Task: estimate the r2SCAN+rVV10+SOC result for GaZnRhIr (F-43m).
Answer: density of states within about 0.2 eV of the Fermi energy 0.240 states/eV per atom and average Fermi velocity 9.005 10⁵ m/s

Q: What does HISS+SOC give for Sn2Ni3Cu3 (Fmmm) (+1.5% biaxial strain in the (100) plane) (remark: doubtful: it relaxed to a cell whose proportions differ from the given one's by over 8%)?
A: The density of states within about 0.2 eV of the Fermi energy is 0.339 states/eV per atom, the ΔE vs. the undeformed cell is 1.834 meV/atom and the mean in-plane stress σ∥ (positive = tensile) is 0.869 GPa.

Task: estimate the DFT (r2SCAN) result for ScBaGeF (P4/nmm) (on the lattice of BaAlGeF).
Answer: density of states within about 0.2 eV of the Fermi energy 0.322 states/eV per atom

Task: estimate the optB88-vdW result for L21 AlRh2Hf.
Answer: density of states within about 0.2 eV of the Fermi energy 0.793 states/eV per atom and average Fermi velocity 3.423 10⁵ m/s

Task: estimate the OFR2 result for WNi4 (I4/m).
Answer: density of states within about 0.2 eV of the Fermi energy 0.920 states/eV per atom

Task: estimate the hybrid DFT (HSE06) result for YCaB4 (P6/mmm) (on the lattice of CaScB4).
Answer: density of states within about 0.2 eV of the Fermi energy 0.174 states/eV per atom

Task: estimate the DFT (LDA) result for LiTiCu4 (F-43m).
Answer: density of states within about 0.2 eV of the Fermi energy 0.768 states/eV per atom

Task: estimate the HISS result for Ga2Rh3Ba (P6/mmm) (remark: doubtful: differences from other cells or methods may come from unequal k-meshes, smearings or other settings).
Answer: density of states within about 0.2 eV of the Fermi energy 0.282 states/eV per atom

Q: What does hybrid DFT (HSE06) give for Ag2PS4 (I-42m)?
A: The density of states within about 0.2 eV of the Fermi energy is 0.436 states/eV per atom.

Q: What does DFT-PBEsol give for In2La3 (Immm) (-3.6% biaxial strain in the (010) plane, other dimensions held)?
A: The density of states within about 0.2 eV of the Fermi energy is 0.800 states/eV per atom, the ΔE vs. the undeformed cell is 26.13 meV/atom and the mean in-plane stress σ∥ (positive = tensile) is -4.165 GPa.

Task: estimate the DFT-PBEsol result for SnAuIrHf (I-4m2) (on the lattice of HfIrRhSn).
Answer: density of states within about 0.2 eV of the Fermi energy 0.340 states/eV per atom and average Fermi velocity 3.290 10⁵ m/s

Task: estimate the optB88-vdW result for HfTi2N3 (Immm).
Answer: density of states within about 0.2 eV of the Fermi energy 0.423 states/eV per atom

Q: What does hybrid DFT (HSE06) give for WVNb (P-3m1) (+3.6% shear strain between [0001] and [1-100])?
A: The density of states within about 0.2 eV of the Fermi energy is 0.813 states/eV per atom, the ΔE vs. the undeformed cell is 2.003 meV/atom and the shearing stress is 1.464 GPa.

Task: estimate the SOGGA result for InMo3 (P4/mmm) (on the lattice of Ta3In).
Answer: density of states within about 0.2 eV of the Fermi energy 0.712 states/eV per atom and average Fermi velocity 3.087 10⁵ m/s

Task: estimate the LDA+SOC result for TaNbTi2C2 (P3m1).
Answer: density of states within about 0.2 eV of the Fermi energy 0.977 states/eV per atom

Q: What does HISS give for ordered Ta0.25Nb0.75Mo (Pmmm) (+1.6% uniaxial strain along [010])?
A: The density of states within about 0.2 eV of the Fermi energy is 0.558 states/eV per atom, the ΔE vs. the undeformed cell is 0.992 meV/atom and the uniaxial tensile stress (negative in compression) is 1.215 GPa.